At the r2SCAN meta-GGA level, ordered Ge0.25Si0.75 (I-42d) shows a bulk modulus of 91 GPa.